Crystal	Space group	Functional	Density of states within about 0.2 eV of the Fermi energy [states/eV per atom]	Largest on-site spin moment [μ_B]	Largest single-atom μ_orb (magnitude) [μ_B]
cubic Rb2TaMnF6	Fm-3m	PBEsol+SOC	0.332	4.374	0.314